DFT results

Compound; System; Functional; Remark; C_Q (e²qQ/h) of ¹⁷O [MHz]
amorphous In-Ga-Zn oxide (In:Ga:Zn = 2:2:1); "O atom (bonded to 3 In; 3.60 Å from the defect) at interstitial H (charge -1; as a hydroxyl; nearest metals In at 2.6 Å, In at 2.8 Å, In at 2.9 Å, Ga at 3.0 Å and In at 3.1 Å)"; HSE06 on r2SCAN geometries; "such values missed their lab check; a learned potential made the glass; the structure isn't a minimum in HSE06; metals trap two of the electrons, and in HSE06 such forms are almost never as stable as charge +1; includes a lasting rearrangement of the glass"; 5.34
amorphous InGaZnO4 with a low mass density of 4.75 g cm⁻³; O atom (bonded to 2 In and 2 Zn at 2.06 to 2.16 Å), quenched sample no. 8, free of defects; HSE06 on r2SCAN geometries; "such values missed their lab check; a learned potential made the glass; the sign means little, as η is near 1"; -3.21